Calculations on Zn4ZrP2Sb2 in P4/mmm with DFT (LDA) yield an energy of formation of -0.12 eV per atom. With DFT-PBE, we obtain for Ba2CdHgS4 in Pmn21 (remark: doubtful: it includes the strain energy of another functional's geometry) an energy of formation of -1.25 eV per atom. With DFT (r2SCAN), we obtain for the Ag-In compound AgIn in #166 (remark: doubtful: it includes the strain energy of another functional's geometry) an energy of formation of 0.02 eV per atom. With LAK, we obtain for Ta3AlC4 (tantalum aluminum carbide) in #65 an energy of formation of -0.45 eV per atom.